Formula; Symmetry; Case; Functional; Remark; Result
tetragonal SrTiO3; I4/mcm; Tc on Ti's site, charge +2, spin 1/2, about C1 symmetry; r2SCAN on HSE06 geometries; some of the distortion may be the host's own; "total oxygen spin population 0.27 electrons; total strontium spin population 0.01 electrons; total technetium spin population 0.68 electrons; total titanium spin population 0.04 electrons"
initially unpassivated ZrN(100) with hydrogen adsorbed to an areal density of 19.1 atoms/nm²; -; surface area of 0.84 nm² per cell; RPBE//r2SCAN+rVV10; a rebuilt layer, which a real surface needn't reach; "work function (WF) 3.31 eV; Δφ vs. the unmodified surface 1.18 eV"
bare (110) surface of rutile SnO2; -; etch step CCl4(g) → CCl3 (near the surface, with no covalent bond to it) + Cl (on 1 Sn), where the CCl3 is held as a cation (CCl4 breaking its C-Cl bond), simulation cell of 1.29 nm²; r2SCAN+rVV10; "not checked against measurements; sensitive to the slab's thickness"; energy of adsorption before reaction (negative = favourable) -0.96 eV
β-Ga2O3; C2/m; Li on Ga's site next to S on O's site, in its lowest form at each charge; r²SCAN; not checked against measurements; "P_min (q = -2, E_F at VBM), lowest principal value of the elastic dipole tensor P_ij (P > 0 for expansion) 10.1 eV; intermediate principal component of the defect elastic dipole in charge state -2, Fermi energy at the valence-band maximum, positive for a defect that expands the host 12.7 eV; P_1 in the -2 charge state for E_F = E_v (elastic dipole principal values ordered P_1 ≥ P_2 ≥ P_3, positive for dilatation of the crystal) 16.4 eV"
aluminum nitride (AlN); P63mc; interstitial Li at the threading screw (c-type) dislocation, b = [0001], u = [0001], lowest-energy core of those found, linear defect density 1/(10.0 Å); dielectric-dependent r2SCAN hybrid on r2SCAN geometries; "the same calculation in r2SCAN missed its lab check in Si; the core shifts or is rebuilt, so it depends on the defects' spacing"; dislocation binding energy of the defect with charge +1, positive if attractive 2.94 eV
α-cristobalite SiO2(101) surface with 4.9 single silanol groups per nm²; -; "band of the bend of OH bonded to Si (mixed with the Si-O stretch of OH bonded to Si; motion of the slab's own bonds; 2 modes per cell) at the reacting site before the step O-HfBr3* + H → O-HfBr2* + HBr (earlier: HfBr4 binds at O-H and loses Br as HBr), in-plane cell area of 1.6 nm²"; r2SCAN+rVV10; "such values missed their lab check in r2SCAN+rVV10; less sure, as it couples to atoms that were held"; "lowest harmonic normal-mode frequency within the band 864 cm⁻¹; upper end of the band's harmonic frequency range 896 cm⁻¹; harmonic IR band position for out-of-plane polarization 884 cm⁻¹; harmonic frequency for in-plane polarization 872 cm⁻¹"
reaction Mo((CH3)3CN)2Cl2* + Si* → Mo((CH3)3CN)2Cl* + SiCl* on Mo(110) precovered with 11.4 Si per nm²; -; in-plane cell area 1.75 nm²; RPBE//rev-vdW-DF2; "the surface itself rearranges; the clean surface's cell may differ in width"; transition-state destabilization relative to the clean surface, both energies referenced to the gas (positive = less stable) 1.98 eV
solid Rh(C12H15Si)(cod) (C12H15Si has SMILES C[Si](C)(C)[c-]1ccc2ccccc21); -; molecular crystal, space group Pbca, 8 formula units per primitive cell, hypothetical packing copied from the Co analogue; r2SCAN+rVV10//rev-vdW-DF2; the same calculation in rev-vdW-DF2 missed its lab check on differences between like compounds; "sublimation energy excluding zero-point and thermal contributions 130.4 kJ mol⁻¹; ΔH_sub(298 K) estimated as ΔE_static − 2RT 125.5 kJ mol⁻¹"
a-In–Ga–Zn–O with cation ratio In:Ga:Zn = 2:1:3; -; "In atom (with a share of the trapped electrons; neighbours O at 2.13, 2.36, 2.37 and 2.41 Å; nearest metal Zn at 3.17 Å; 2.02 Å from the defect) at an O vacancy (charge 0; the missing O was bonded to 2 In and 1 Zn; nearest metals In at 2.0 Å, Zn at 2.3 Å, In at 2.6 Å, Zn at 2.6 Å and In at 3.0 Å)"; LAK ΔSCF on r2SCAN geometries; "not checked against measurements; a learned potential made the glass; it may ionize in a larger cell"; In 3d core-level shift (CLS) from the mean In binding energy in the pristine film -0.68 eV
Pt-Al compound PtAl2; Fm-3m; scandium diffusion via vacancies, substitutional on the Al site, paired with V_Al; RPBE on r2SCAN geometries; the same calculation in r2SCAN missed its lab check; activation energy of diffusion at a fixed vacancy concentration 0.71 eV
Co; P63/mmc; under (11-22)[11-2-3] shear, all other stress components relaxed; GGA-PBEsol; -; "total magnetization per 2-atom cell under 0% shear strain 3.14 μ_B; total magnetization per 2-atom cell under 1.4% shear strain 3.14 μ_B; total magnetization per 2-atom cell under 3.5% shear strain 3.14 μ_B; total magnetization per 2-atom cell under 7% shear strain 3.13 μ_B; total magnetization per 2-atom cell under 8.8% shear strain 3.14 μ_B; total magnetization per 2-atom cell under 10.5% shear strain 3.15 μ_B"
wurtzite InN; -; silicon substitutional on indium, charge state +1, free-carrier scattering neglected, defect concentration 1 × 10²⁰ cm⁻³, directionally averaged; HSE06 (partly with r2SCAN force constants) + T-matrix and Boltzmann transport; "the same calculation in r2SCAN missed its lab check on dopants that give free carriers; the defect's scattering is probably a little low"; κ_L (300 K, defect IFC perturbation only) 79.3 W/(m·K)
4H-CSi; -; complex of a sulfur substitutional on carbon and a vanadium substitutional on silicon, charge-state-specific ground-state geometry; DD-r2SCAN; not checked against measurements; "transition level ε(+1/0) measured from the VBM 2.99 eV; linear pressure coefficient of ε(+1/0) − E_VBM 9 meV/GPa; pressure dependence of the (+1/0) level depth below E_C, d(E_C − E_T)/dP -6 meV/GPa"
β-Si3N4; P63/m; C on Si's site next to Ge on Si's site, net spin 0 μB at charge -2 and 1 μB at charge -3, in a metastable form at charge -2; HSE; "one charge is never the lowest (negative U); from an extrapolated curve; such values missed their lab check"; energy released on relaxing charge state -3 from the equilibrium geometry of charge state -2 to its own 2.95 eV
corundum (Al2O3); -; complex of a hafnium substitutional on aluminum and a zinc substitutional on aluminum, charge +1, spin 1/2, about C1 symmetry, nucleus: O with 3 Al at 1.88 to 1.99 Å and 1 Zn at 1.95 Å, with the most spin; HSE; HSE06, which gave the structure, may spread the hole too far; p-orbital spin population in the atom's PAW sphere 0.344 electrons
In2O3 in the amorphous state; -; "O atom (bonded to 3 In; 3.11 Å from the defect) at an O vacancy (charge +2; the missing O was bonded to 3 In; nearest metals In at 2.1 Å, In at 2.2 Å, In at 2.5 Å, In at 3.4 Å and In at 3.8 Å)"; r²SCAN; "not checked against measurements; a learned potential made the glass; without the cell's charged background, about 0.2 eV higher per unit of positive charge; with the core hole its sign may differ"; "initial-state O 1s core-level binding energy shift relative to the O average in the defect-free film 0.48 eV; O 1s binding energy shift in the initial-state approximation, relative to the same atom without the defect 0.32 eV"
HfO2/SiO2 on strained Si0.75Ge0.25(001) lattice-matched in plane to Si; -; "Si atom (bonded to 2 O at 1.64 to 1.66 Å, 1 Si at 2.31 Å and 1 Ge at 2.33 Å; bonded to the added O; 0.7 Å into the Si0.75Ge0.25 from the Si0.75Ge0.25/SiO2 interface at the channel's upper face) at a Si dangling bond (backed by one Ge, one O and one Si) with added OH (charge 0; 0.2 Å into the amorphous SiO2 from the Si0.75Ge0.25/SiO2 interface at the channel's upper face) in a stack"; PBEsol ΔSCF on HSE06 geometries; "atoms' shifts narrowly missed their lab check; one small model of the interface; the alloy is an ordered stand-in; the frozen core made Si's shifts 12% too large in test molecules"; "ΔBE(Si 2p) vs. the interior average of defect-free Si0.75Ge0.25 1.30 eV; Si 2p core-level shift in the initial-state approximation, relative to the average for atoms inside the Si0.75Ge0.25 in the absence of the defect 0.59 eV; ΔE_B(Si 2p), final-state component, referred to the average line inside the Si0.75Ge0.25 in the defect-free structure 0.71 eV"
amorphous In-Zn oxide (In:Zn = 1:2); -; "Zn atom (bonded to 4 O; 3.82 Å from the defect) at an O vacancy (charge +2; the missing O was bonded to 2 In and 1 Zn; nearest metals In at 2.1 Å, Zn at 2.2 Å, In at 2.3 Å, Zn at 2.6 Å and Zn at 3.2 Å)"; HSE06 on r2SCAN geometries; "such values missed their lab check; a learned potential made the glass"; ⁶⁷Zn NMR quadrupolar coupling parameter C_Q 15.8 MHz
C; Fd-3m; zirconium substitutional, charge +1, spin 1/2, about Cs symmetry, nucleus: C with 4 C at 1.51 to 1.55 Å, 2.25 Å from the atom with the most spin, mean of 2 alike; r2SCAN on HSE06 geometries; in a test radical the isotropic part was over 25% off the all-electron value; "isotropic ¹³C hyperfine coupling constant 9.16 MHz; ¹³C anisotropic hyperfine parameter b (A∥ = a + 2b) 2.05 MHz"
H at an interstitial site in amorphous Ga-Sn oxide (Ga:Sn = 1:1 at. ratio); -; site-averaged; HSE06 + transition-state theory with r2SCAN prefactors; "a learned potential made the glass; not checked against measurements; only 5 of 12 sites gave a value"; "log10 hopping rate [s⁻¹], metal-bound H to OH, lowest-E_a hop, charge state -1, 100 °C 4.5; log10 hopping rate [s⁻¹], metal-bound H to OH, lowest-E_a hop, charge state -1, 250 °C 7.0; log10 hopping rate [s⁻¹], metal-bound H to OH, lowest-E_a hop, charge state -1, 400 °C 8.4"
anatase-phase TiO2/SnO2 superlattice with (001) interfaces; -; periodic 2/1 stack of cation planes, vanishing stress tensor, sp. gr. I41/amd; GGA-PBEsol; not checked against measurements; "softest optical mode frequency at Γ (36 atoms per cell, LO-TO splitting not included) 46 cm⁻¹; frequency of the highest zone-center optical mode (36 atoms per cell, no LO/TO splitting) 796 cm⁻¹"
bare (110)-oriented RuO2 surface; -; ordered monolayer of the thiol C8H18S (R-SH → RS* + H*, R = octyl, H* on a surface anion), molecular coverage 5.1 nm⁻², 2 per periodic cell; rev-vdW-DF2; "not checked against measurements; r2SCAN+rVV10's magnetism here may be an artefact"; work function Φ of the uncoated substrate 5.70 eV
rutile GeO2 (P42/mnm) doped with Ta on 4.17% of the Ge sites (1.5×10²¹ cm⁻³); -; periodically doped with neutral impurities, r2SCAN cell parameters from before doping, excluding SOC; r²SCAN; "not checked against measurements; dopant states pin the Fermi level, so the carrier count is an estimate"; E_F relative to the CB edge 0.355 eV
gaseous SnCl3(NHMe); -; name: trichloro(methylamido)tin; G0W0@ωB97X-D3(BJ)//ωB97X-D3(BJ); not checked against measurements; "electron binding energy of occupied level 2, numbered downward from the highest with degenerate levels taken together 12.1 eV; electron binding energy of occupied level 3, numbered downward from the highest with degenerate levels taken together 12.2 eV; electron binding energy of occupied level 4, numbered downward from the highest with degenerate levels taken together 12.4 eV; electron binding energy of occupied level 5, numbered downward from the highest with degenerate levels taken together 13.4 eV; electron binding energy of occupied level 6, numbered downward from the highest with degenerate levels taken together 13.8 eV; electron binding energy of occupied level 7, numbered downward from the highest with degenerate levels taken together 15.0 eV"
Si-doped layered hexagonal AlN with charge-compensating cation vacancies (Si on 6.25%, vacancies on 2.08% of cation sites), layers held flat; -; on a wurtzite-phase (0001) template at 0% epitaxial strain, single quasirandom Al44Si3N48 supercell; r2SCAN+rVV10; -; "mean Al charge state from Bader partitioning, positive for electron loss 2.53 e; mean Si charge state from Bader partitioning, positive for electron loss 3.20 e; mean N charge state from Bader partitioning, positive for electron loss -2.52 e"
Si0.5Ge0.5(100) with Si–OH and Ge–H on every dimer, alternating sides along the dimer row; -; F atom (bonded to Si of the surface) of reacted NF3 (split into F2N (on Ge) and F (on Si)), θ = 0.82 nm⁻²; r2SCAN+rVV10; "one random arrangement of the alloy; other products may be lower"; "bond length between adsorbate F and surface Si 1.61 Å; perpendicular height above the outermost heavy atom of the adsorbate-free substrate -0.7 Å"
the aqueous cleavage of the Si-H bond of Si(SiH3)3-H (a cluster model of silicon) by water; -; no further explicit waters, etchant at 1 mol/L, direct path with no adduct; DLPNO-CCSD(T)/CBS//B3LYP-D4 plus ωB97M-V/SMD solvation; "this method missed its lab check; the change with temperature is unreliable"; "log10 of the reaction rate per bond in 1/s from the Eyring equation for pure water at 80 °C -18.0; log10 of the reaction rate per bond in 1/s from the Eyring equation for pure water at 160 °C -13.0"
a Ge vacancy near the interface of SiO2 on relaxed Si0.25Ge0.75(001); -; 4.7 Å into the Si0.25Ge0.75 from interface 2, at a site bonded to 3 Ge + 1 Si; HSE; "one site in one model; a nearby site is lower; a lower state of another sort isn't counted; includes a wider rearrangement of the stack; the carrier is trapped on other atoms nearby; not converged with the cell's size; this method missed its lab check"; defect effective U parameter centered on charge state 0 0.54 eV
initially bare Rh(111), after adsorbing 16.1 N per nm²; -; reaction 1/2 N2(g) → N(surface), 0.75 nm² cell; RPBE//r2SCAN+rVV10; "r2SCAN+rVV10 missed its lab check; a rebuilt layer, which a real surface needn't reach; r2SCAN+rVV10's magnetism here may be an artefact"; "coverage-averaged reaction energy, 0 → this coverage 0.92 eV; mean energy of reaction for raising the coverage from 12.1 per nm² to this value 1.32 eV"
single Ag atom on unsupported 1H-phase WSe2 monolayer with one W atom removed; -; -; r2SCAN+rVV10; this method missed its lab check; E_f at the lowest-energy site (μ_Ag = bulk Ag) -0.18 eV
a-In–Ga–Zn–O with cation ratio In:Ga:Zn = 3:1:1; -; "O atom (neighbours Ga at 2.04 Å (which has 5 O), In at 2.14 Å (5 O), Zn at 2.18 Å (4 O), In at 2.29 Å (6 O); 2.96 Å from the defect) at an O vacancy (charge +2; the missing O was bonded to 4 In; nearest metals In at 2.2 Å, In at 2.6 Å, In at 2.7 Å, In at 3.1 Å and In at 3.6 Å)"; HSE06 ΔSCF on r2SCAN geometries; "not checked against measurements; a learned potential made the glass; without the cell's charged background, about 0.2 eV higher per unit of positive charge"; O 1s core-level shift (CLS) from the mean O binding energy in the pristine film 0.44 eV
reaction Al(CH3CH(CH2)CH3)2(Me-amd)* → Al(CH3CH(CH2)CH3)2* + Me-amd* on Al-terminated Ni2Al3(10-11); -; Me-amd: N,N'-dimethylacetamidinate; harmonic transition-state theory on r2SCAN+rVV10//rev-vdW-DF2; the same calculation in rev-vdW-DF2 missed its lab check on barriers; "log10 of the rate constant of the forward reaction in s⁻¹ at 200 °C 9.3; log10 of the rate constant of the forward reaction in s⁻¹ at 300 °C 10.2; log10 of the rate constant of the forward reaction in s⁻¹ at 400 °C 10.9; log10 of the backward rate constant in site⁻¹ s⁻¹ at 300 °C and unit coverages 4.1; log10 of the reaction probability per gas-surface collision at 300 °C 0.0"